Simulation summary

W(Ti) (4-fold site) in Ti₃Si₂ (space group P4/mbm) (1 of 18 replaced) was studied in r²SCAN, where its D(E) averaged from about 0.4 eV below to about 0.4 eV above EF equals 0.657 states/eV per atom.
IrScO₄ (space group P2₁/c) was studied in r²SCAN, where its D(E) averaged from about 0.4 eV below to about 0.4 eV above EF equals 0.564 states/eV per atom.
YCa₄Se₅ (space group I4/m) was studied in PBEsol, where its D(E) averaged from about 0.4 eV below to about 0.4 eV above EF equals 0.234 states/eV per atom.
Within OFR2, ordered Hf₀.₇₅Ti₀.₂₅Mo₂ (space group P-4m2) is found to have a D(E) averaged from about 0.4 eV below to about 0.4 eV above EF of 0.607 states/eV per atom.
SnNb2MoS8 (space group P3m1) was studied in r²SCAN, where its D(E) averaged from about 0.4 eV below to about 0.4 eV above EF equals 0.243 states/eV per atom, its spin polarisation in the vicinity of the Fermi level equals -39.45 % and its largest on-site spin moment equals 0.483 μ_B.
A freestanding sheet of V₂TiSe₆ was studied in LDA, where its D(E) averaged from about 0.4 eV below to about 0.4 eV above EF equals 0.550 states/eV per atom, its spin polarisation in the vicinity of the Fermi level equals 9.03 % and its largest on-site spin moment equals 0.789 μ_B.
V(Sr) (q = 0) in Pd₄Sr₂Ge₃Si (space group P-4m2) (periodic cell with 30 atoms) was studied in PBEsol, where its D(E) averaged from about 0.4 eV below to about 0.4 eV above EF equals 0.525 states/eV per atom.
LaY2Ag6Al6 (space group Fmmm) was studied in PBEsol, where its D(E) averaged from about 0.4 eV below to about 0.4 eV above EF equals 0.524 states/eV per atom and its E_mix (ref. YAg₂Al₂ and LaAg₂Al₂, both I4/mmm) equals 0.295 meV atom⁻¹.